Calculated properties

Crystal  Symmetry  Method  Result
In5Te  Cmmm  DFT-r2SCAN  states at Fermi level with spin-orbit coupling 0.43 per eV per atom
TiLaP2  R-3m  DFT-r2SCAN  theoretical band gap 0.00 eV
SnAl2FeO6  P1  r²SCAN+U shifted to the HSE06 gap  refractive index at long wavelengths 1.91; electronic permittivity 3.65; refractive index at 589 nm 1.95; birefringence at long wavelengths 0.046; birefringence at 589 nm 0.056; onset of direct absorption at 1 per μm 3.55 eV
UCaS3  Pnma  DFT-r2SCAN  effective density of valence states at 300 K 2.1e+20 per cm³; distance to the next valence band of its spin 0.01 eV; distance to the valence top of the other spin 0.03 eV
Sr8Al  I4/mmm  DFT-r2SCAN  plasma frequency 2.27 eV; rms Fermi velocity 3.43 ×10⁵ m/s; resistivity times mean free path 35.2 ×10⁻¹⁶ Ω m²; lowest plasma frequency 2.27 eV; highest plasma frequency 2.28 eV; resistivity times mean free path along best axis 34.6 ×10⁻¹⁶ Ω m²
NbTiTe4  P2/m  r²SCAN+rVV10  unscreened plasma energy of free electrons 3.22 eV; least unscreened plasma energy over polarisations 1.05 eV; lowest plasmon 17.73 eV; sunlight absorbed by an opaque piece 58 %; daylight through a 10 nm film 48 %; width of hyperbolic range 0.14 eV
Zn3AuLa2  Pmm2  DFT-r2SCAN  unscreened plasma energy of free electrons 3.72 eV; least unscreened plasma energy over polarisations 3.57 eV; lowest plasmon 12.22 eV; plasmonic quality −ε1/ε2 at 633 nm 0.63; sunlight absorbed by an opaque piece 34 %; daylight through a 10 nm film 34 %
Ta5Mo4Mn  P4/mmm  DFT-r2SCAN  bulk modulus 243 GPa